First-principles data

r²SCAN gives O16P5Sb2 in Pc a mean electron mass of 8.60 m_e. r²SCAN gives Ba2PdCu2 in C2/m a nearest neighbours (Cu–Cu) of 2.44 Å, a nearest neighbours (Pd–Cu) of 2.60 Å and a nearest neighbours (Ba–Cu) of 3.18 Å. HSE predicts that GaK3Se3 in P21/c has a computed band gap of 3.25 eV. r²SCAN gives Co6InY12 in Im-3 a site moments (Y) of -0.13 μB and a site moments (Co) of 1.04 μB.